DFT results

Crystal  Space group  Functional  ΔHf [eV per atom]
Co₄O(PO₄)₂Cl  C2  r2SCAN+U  -1.83